DFT results

Q: What does PBEsol on r²SCAN+rVV10 geometries give for Ruddlesden-Popper Sr$_{5}$Ti$_{4}$O$_{13}$ with 1 La_Sr + 1 Al_Ti in a supercell of 2 formula units (minimum-energy arrangement found, unstressed, space group C2, Ruddlesden-Popper parent axes a ≤ b) (remark: not checked against measurements)?
A: The site-averaged aa component of the O Born effective charge tensor is -3.03 e, the bb component of the Born effective charge tensor averaged over O sites is -3.00 e and the mean Z*$_{cc}$(O) is -2.86 e.

Task: estimate the PBEsol on r²SCAN+rVV10 geometries result for anatase TiO2 with 1 P for Ti and 1 N for O in 16 formula units (lowest arrangement found, stress-free, space group P1, the ideal anatase cell's axes a ≤ b) (remark: not checked against measurements).
Answer: site-averaged aa component of the O Born effective charge tensor -3.13 e, bb component of the Born effective charge tensor averaged over O sites -3.05 e, mean Z*$_{cc}$(O) -2.73 e, site-averaged aa component of the N Born effective charge tensor -4.00 e, bb component of the Born effective charge tensor averaged over N sites -1.31 e and mean Z*$_{cc}$(N) -3.20 e